Computed values

Calculations on ScB3N4 in P-43m with HSE06 yield a B$_0$ of 282 GPa.
Calculations on tetragonal Ti$_2$HfIr$_2$CoAl$_2$ in P-4m2 with GGA-PBEsol yield a B$_0$ of 189 GPa.
With PET-MAD-S 1.6 (machine-learned potential), we obtain for cubic Pb$_3$SnS$_4$ in Pm-3m a B$_0$ of 57 GPa.
Calculations on AuCu3-type YSn$_3$ in Pm-3m with GGA-PBEsol yield a B$_0$ of 65 GPa.
Calculations on monoclinic WNi$_2$ in C2/m with PET-OMat-S (machine-learned potential) yield a B$_0$ of 239 GPa.
Calculations on monoclinic C$_{12}$H$_{32}$N$_2$Se$_9$ in C2 with r²SCAN+D3(BJ) yield a B$_0$ of 8 GPa.
Calculations on CuCdGaS3 in Cm (P1 order with 57% unlike pairs) with SevenNet-0 (machine-learned potential) yield a B$_0$ of 62 GPa.
Calculations on CaScAgTe3 in Cmcm with PET-OMAD-S (machine-learned potential) yield a B$_0$ of 42 GPa.